Calculated properties

Q: What does HSE (33% exact exchange) defect energies in mass action give for 10^18.85 cm⁻³ Be-doped GaSb from growth at 550 °C and anion share 0.5 (remark: an upper limit)?
A: The log10 of the compensating charge concentration in cm⁻³ is 12.

Task: estimate the HSE (33% exact exchange) defect energies with PBEsol corrections in mass action result for cadmium-doped GaAs containing 50 mol% GaSb, with a dopant concentration of 10^18.43 cm⁻³, grown at 500 °C and anion share 0.06 (remark: an upper limit).
Answer: log10 of the compensating charge concentration in cm⁻³ 12

Task: estimate the DFT code (r2SCAN) result for 4H-SiC, doped with 10^18.3 cm⁻³ Al, grown at 1350 °C with anion share 1 (remark: an upper limit).
Answer: log10 of the compensating charge concentration in cm⁻³ 12

Q: What does VASP (PBEsol) give for carbon-doped GaAs grown at 550 °C and anion share 0.6 with a dopant concentration of 10^15.5 cm⁻³ (remark: an upper limit)?
A: The log10 of the compensating charge concentration in cm⁻³ is 12.

Task: estimate the DFT code (r2SCAN) result for GeO₂ doped to 10^15 cm⁻³ with aluminum, grown at 1300 °C in 10^0 bar of hydrogen with the anion chemical potential a fraction 1 of the way from the anion-poor to the anion-rich limit, and subsequently annealed at 1100 °C (remark: hydrogen from H2 or its compound with the anion, whichever gives it the lower chemical potential; an upper limit).
Answer: log10 of the compensating charge concentration in cm⁻³ 12

Q: What does our DFT code (r2SCAN) give for GaAs, doped with 10^16.4 cm⁻³ Be, grown at 500 °C with anion share 0.8 and 10^−1 bar of hydrogen, annealed at 400 °C (remark: an upper limit)?
A: The log10 of the compensating charge concentration in cm⁻³ is 12.

Task: estimate the VASP (PBEsol) result for SnSe, doped with 10^19.48 cm⁻³ Na, grown at 200 °C with anion share 1 (remark: an upper limit).
Answer: log10 of the compensating charge concentration in cm⁻³ 12

Q: What does our DFT code (r2SCAN) give for WSe₂ doped to 10^19.83 cm⁻³ with niobium, grown at 900 °C in 10^−3.5 bar of hydrogen with the anion chemical potential a fraction 0.3 of the way from the anion-poor to the anion-rich limit, and subsequently annealed at 425 °C (remark: an upper limit)?
A: The log10 of the compensating charge concentration in cm⁻³ is 12.